baddeleyite-type HfO2, F-La pair (F_O–La_Hf), charge -1, spin 1/2, on the O site with 3 Hf at a mean 2.08 Å, about C1 symmetry, nucleus: Hf with 7 O at 2.05 to 2.23 Å, 3.54 Å from the atom with the most spin | PBEsol on HSE06 geometries (remark: this charge is never the stable one) | net spin on the atom (in its Voronoi cell) 0.015 electrons
Si, In-Ni pair (In_Si–Ni_i), charge 0, spin 1/2, about Cs symmetry, nucleus: In with 4 Si at 2.48 to 2.68 Å and 1 Ni at 2.53 Å, part of the defect, 2.53 Å from the atom with the most spin | HSE06 | net spin on the atom (in its Voronoi cell) 0.103 electrons | net s spin on the atom (in its PAW sphere) 0.003 electrons | net p spin on the atom (in its PAW sphere) 0.107 electrons | net d spin on the atom (in its PAW sphere) 0.001 electrons
β-Si3N4, substitutional Tc on the Si site (Tc_Si), charge 0, spin 1/2, about Cs symmetry, nucleus: Tc with 4 N at 1.87 to 2.02 Å, part of the defect and with the most spin | PBEsol on HSE06 geometries | net spin on the atom (in its Voronoi cell) 0.659 electrons
cubic diamond (C), Al-N pair (Al_C–N_C), charge -1, spin 1/2, about Cs symmetry, nucleus: C with 4 C at 1.52 to 1.56 Å, 4.17 Å from the atom with the most spin, mean of 2 alike | r2SCAN on HSE06 geometries | net spin on the atom (in its Voronoi cell) 0.009 electrons
zircon-type ZrSiO4, P-H pair (P_Si–H_i), charge -1, spin 1/2, about C1 symmetry, nucleus: Si with 4 O at 1.62 to 1.63 Å, 3.01 Å from the atom with the most spin | HSE06 (remark: this charge is never the stable one) | net spin on the atom (in its Voronoi cell) 0.000 electrons
4H-SiC, Cl-Sc pair (Cl_C–Sc_Si), 4H polytype, charge +1, spin 1/2, on the quasi-cubic site of C and the quasi-cubic site of Si, about Cs symmetry, nucleus: Sc with 4 C at 2.06 to 2.36 Å and 1 Cl at 2.49 Å, part of the defect, 4.11 Å from the atom with the most spin | PBEsol on HSE06 geometries | net spin on the atom (in its Voronoi cell) 0.004 electrons
beta-Ga2O3, substitutional Rh on the Ga site (Rh_Ga), charge +1, spin 1/2, on the Ga site with 6 O at a mean 2.00 Å, about Cs symmetry, nucleus: Ga with 4 O at 1.82 to 1.88 Å, 3.36 Å from the atom with the most spin, mean of 2 alike | DD-PBE0 on HSE06 geometries | net spin on the atom (in its Voronoi cell) -0.001 electrons
monoclinic ZrO2 in P2_1/c, substitutional Mn on the Zr site (Mn_Zr), charge -1, spin 2, about C1 symmetry, nucleus: Zr with 7 O at 2.06 to 2.31 Å, 3.3 Å from the atom with the most spin | HSE06 | net spin on the atom (in its Voronoi cell) 0.005 electrons | net s spin on the atom (in its PAW sphere) 0.001 electrons | net d spin on the atom (in its PAW sphere) 0.004 electrons
Al1 N1, substitutional Sb on the N site (Sb_N), charge -1, spin 1/2, about Cs symmetry, nucleus: Sb with 4 Al at 2.36 to 2.41 Å, part of the defect, 2.41 Å from the atom with the most spin | PBEsol on HSE06 geometries | net spin on the atom (in its Voronoi cell) 0.000 electrons
sinoite (Si2N2O), Al-Al pair (Al_Si–Al_Si), charge 0, spin 1, about C1 symmetry, nucleus: Si with 1 O at 1.61 Å and 3 N at 1.71 to 1.73 Å, 1.73 Å from the atom with the most spin | PBEsol on HSE06 geometries | net spin on the atom (in its Voronoi cell) 0.004 electrons
As1 Ga1, Se-vacancy pair (Se_As–V_Ga), charge -1, spin 1/2, about Cs symmetry, nucleus: As with 4 Ga at 2.45 to 2.47 Å, 4.15 Å from the atom with the most spin, mean of 2 alike | DD-PBE0 on HSE06 geometries (remark: probably depends on the cell's size) | net spin on the atom (in its Voronoi cell) 0.025 electrons
ordered Hf0.5Zr0.5O2 in Pc, Si-H pair (Si_Hf–H_i), polar orthorhombic phase, Hf and Zr in alternate (001) planes, charge 0, spin 1/2, about C1 symmetry, nucleus: Hf with 7 O at 2.09 to 2.28 Å, 3.17 Å from the atom with the most spin | r2SCAN on HSE06 geometries (remark: this charge is never the stable one) | net spin on the atom (in its Voronoi cell) 0.004 electrons
rutile GeO2, substitutional Mn on the Ge site (Mn_Ge), charge 0, spin 3/2, about D2h symmetry, nucleus: Mn with 6 O at 1.88 to 1.91 Å, part of the defect and with the most spin | HSE06 | net spin on the atom (in its Voronoi cell) 2.928 electrons | net s spin on the atom (in its PAW sphere) 0.016 electrons | net p spin on the atom (in its PAW sphere) 0.030 electrons | net d spin on the atom (in its PAW sphere) 2.895 electrons
cubic Y2O3 in Ia-3, Si-vacancy pair (Si_Y–V_O), charge 0, spin 1/2, on the Y site with 6 O at a mean 2.28 Å, about C1 symmetry, nucleus: Si with 2 O at 1.68 to 1.69 Å, part of the defect and with the most spin | r2SCAN on HSE06 geometries (remark: this charge is never the stable one) | net spin on the atom (in its Voronoi cell) 0.412 electrons
O1 Zn1, Ag-Sn pair (Ag_Zn–Sn_Zn), charge +2, spin 1/2, about C1 symmetry, nucleus: Zn with 4 O at 1.96 to 1.98 Å, 3.47 Å from the atom with the most spin | r2SCAN on HSE06 geometries | net spin on the atom (in its Voronoi cell) 0.008 electrons
HfSiO4 in I41/amd, P on Si's site next to Ti on Hf's site, charge -1, spin 1, about Cs symmetry, nucleus: Hf with 8 O at 2.12 to 2.31 Å, 3.6 Å from the atom with the most spin | DD-PBE0 on HSE06 geometries | net spin on the atom (in its Voronoi cell) 0.005 electrons
α-quartz SiO2, Mg-Cu pair (Mg_Si–Cu_i), charge +2, spin 3/2, about C1 symmetry, nucleus: Mg with 4 O at 1.91 to 1.95 Å, part of the defect, 1.95 Å from the atom with the most spin | r2SCAN on HSE06 geometries | net spin on the atom (in its Voronoi cell) -0.004 electrons
hexagonal La2O3 in P-3m1, substitutional Cu on the La site (Cu_La), charge +2, spin 1, about C1 symmetry, nucleus: La with 7 O at 2.33 to 2.77 Å, 2.75 Å from the atom with the most spin | HSE06 (remark: a lower, rearranged state exists) | net spin on the atom (in its Voronoi cell) -0.010 electrons | net p spin on the atom (in its PAW sphere) -0.002 electrons | net d spin on the atom (in its PAW sphere) -0.004 electrons | net f spin on the atom (in its PAW sphere) -0.001 electrons
Ga1 P1, Mg-vacancy pair (Mg_Ga–V_P), charge -1, spin 1/2, about Cs symmetry, nucleus: Ga with 3 P at 2.38 to 2.46 Å, 3.62 Å from the atom with the most spin, mean of 2 alike | DD-PBE0 on HSE06 geometries | net spin on the atom (in its Voronoi cell) 0.062 electrons
alpha-Al2O3 in R-3c, substitutional Pt on the Al site (Pt_Al), charge -1, spin 1, about C3 symmetry, nucleus: O with 4 Al at 1.81 to 2.01 Å, 4.23 Å from the atom with the most spin, mean of 3 alike | r2SCAN on HSE06 geometries | net spin on the atom (in its Voronoi cell) 0.005 electrons
zinc-blende Si0.5Ge0.5, interstitial vanadium, an ordered alloy, charge +2, spin 3/2, about Td symmetry, nucleus: Ge with 4 Si at 2.39 to 2.40 Å, 4.91 Å from the atom with the most spin, mean of 4 alike | r2SCAN on HSE06 geometries | net spin on the atom (in its Voronoi cell) 0.018 electrons
Ga1 N1, Cd-Zn pair (Cd_Ga–Zn_Ga), charge -1, spin 1/2, about C1 symmetry, nucleus: Cd with 4 N at 2.15 to 2.22 Å, part of the defect, 2.22 Å from the atom with the most spin | r2SCAN on HSE06 geometries | net spin on the atom (in its Voronoi cell) 0.038 electrons
hexagonal BN, C-Si pair (C_B–Si_B), at the measured lattice, charge +1, spin 1/2, about C1 symmetry, nucleus: C with 3 N at 1.34 to 1.38 Å, part of the defect, 2.66 Å from the atom with the most spin | r2SCAN on HSE06 geometries | net spin on the atom (in its Voronoi cell) 0.041 electrons
In1 P1, antisite P on the In sublattice (P_In), charge +1, spin 1/2, about C3v symmetry, nucleus: In with 4 P at 2.54 to 2.65 Å, 4.8 Å from the atom with the most spin, mean of 6 alike | HSE06 (remark: its structure isn't quite that of the measured centre) | net spin on the atom (in its Voronoi cell) 0.001 electrons | net s spin on the atom (in its PAW sphere) -0.001 electrons | net p spin on the atom (in its PAW sphere) -0.002 electrons | net d spin on the atom (in its PAW sphere) 0.001 electrons